(0001)-oriented beta-Si3N4 with surface concentrations of 6.0 NH2/nm2 and 6.0 NH/nm2, reaction N-Ta(NH2)(NMe2)3* + NH3 → N-Ta(NH2)2(NMe2)2* + HNMe2 (co-reactant's ligand exchange; following N-H* + Ta(NMe2)5 → N-Ta(NMe2)4* + HNMe2 and then N-Ta(NMe2)4* + NH3 → N-Ta(NH2)(NMe2)3* + HNMe2; the grafted Ta is bonded to one NH of the surface), 1.50 nm² supercell
functional: transition-state theory on r2SCAN+rVV10
remark: this method missed its lab check on barriers
log10 of the gas-surface reaction rate per available site (s⁻¹) at a reactant partial pressure of 1 Torr and 100 °C: -2.3
log10 of the gas-surface reaction rate per available site (s⁻¹) at a reactant partial pressure of 1 Torr and 200 °C: -1.5
log10 of the gas-surface reaction rate per available site (s⁻¹) at a reactant partial pressure of 1 Torr and 300 °C: -0.9
log10 of the gas-surface reaction rate per available site (s⁻¹) at a reactant partial pressure of 1 Torr and 400 °C: -0.4
log10 of the rate constant (s⁻¹) for reaction from the adsorbed state at 100 °C: 3.5
log10 of the rate constant (s⁻¹) for reaction from the adsorbed state at 200 °C: 5.5

Ge(100)-(2×1), with one H on each dimer atom, etch step (*Ge)2(*GeH)Ge• + NF3(g) → (*Ge)2(*GeH)GeF + NF2(g) (the dangling bond taking F from NF3), 1.28 nm² cell
functional: transition-state theory on HSE06-D3(BJ)//r2SCAN+rVV10 with a ωB97M-V cluster correction
remark: r2SCAN+rVV10 missed its lab check on barriers; semilocal DFT tends to lower or remove radicals' barriers
log10 of the forward rate per vacant site (s⁻¹) from the gas at a reactant partial pressure of 1 Torr and 25 °C: -2.8
log10 of the forward rate per vacant site (s⁻¹) from the gas at a reactant partial pressure of 1 Torr and 250 °C: -0.2
log10 of the forward rate per vacant site (s⁻¹) from the gas at a reactant partial pressure of 1 Torr and 600 °C: 1.4
log10 of the rate constant in s⁻¹ for reaction from the adsorbed state at 25 °C: 5.7